Calculated properties

Cu6Si2N (Fm-3m); LAK (remark: doubtful: it includes the strain energy of another functional's geometry); E_f: 0.33 eV per atom
SrHSCl (P6_3mc, #186); HSE06; E_f: -1.62 eV per atom
InGa5NPAs4 (Pmm2, #25); PBEsol; E_f: -0.26 eV per atom
Rb4TlF5 (I4, #79); PET-MAD-S 1.6 (machine-learned potential); E_f: -2.70 eV per atom